According to r2SCAN+rVV10, AuAlF8 (Pccn, No. 56) has a heat of formation of -2.13 eV atom⁻¹.
At the r²SCAN level, CoBe2Al4 (Cmcm) shows a heat of formation of -0.15 eV atom⁻¹.
According to r²SCAN, Hg4Hf5N4 (R-3m, No. 166) has a heat of formation of -1.15 eV atom⁻¹.
Measurements on MgS (Fm-3m) find a formation enthalpy of -346 kJ/mol (298.15 K). At the r²SCAN level, MgS (R3m, No. 160) shows a heat of formation of -1.65 eV atom⁻¹.
According to HSE06+D3, SiI3 (Pnma, No. 62) has a heat of formation of -0.38 eV atom⁻¹.
At the r²SCAN level, Ni3Ga3Si4 (Im-3m, No. 229) shows a heat of formation of -0.26 eV atom⁻¹.
According to r²SCAN, langasite-type Sr3Ga2Ge4O14 has a heat of formation of -2.33 eV atom⁻¹.
According to r2SCAN+rVV10, Tl3CaHgTa3O14 (R-3m, No. 166) has a heat of formation of -2.18 eV atom⁻¹.
At the r2SCAN+rVV10 level, Pt3In4Sn (R-3m) shows a heat of formation of -0.54 eV atom⁻¹.
According to r2SCAN+rVV10, MgSiTe3 (R-3, No. 148) has a heat of formation of -0.37 eV atom⁻¹.
According to r²SCAN, KW5ReAsTe7 (P1) has a heat of formation of -0.17 eV atom⁻¹.
At the r²SCAN level, ZnB6N6 (P31m) shows a heat of formation of -1.18 eV atom⁻¹.
At the r²SCAN level, Ga(OH)2Cl (C2/m, No. 12) shows a heat of formation of -1.40 eV atom⁻¹.
At the r2SCAN+rVV10 level, KBi2 (C2/m, No. 12) shows a heat of formation of -0.32 eV atom⁻¹.
At the r²SCAN level, Ti7N8 (R3m, No. 160) shows a heat of formation of -1.82 eV atom⁻¹.
At the r²SCAN level, Ti6PdGe (Pm-3, No. 200) shows a heat of formation of -0.40 eV atom⁻¹.